N on O's site with added H near the interface of amorphous Al2O3 on β-Ga2O3(-201), site 3.3 Å deep in the β-Ga2O3 layer from interface 1 by HSE06 (remark: one site in one model; includes a wider rearrangement of the stack; an unsure charge correction; the passivant doesn't stay bonded at the defect; not checked against measurements) → binding energy (positive if bound) relative to interstitial H 4.3 Å into the β-Ga2O3 (Fermi level at the VBM of β-Ga2O3) -0.87 eV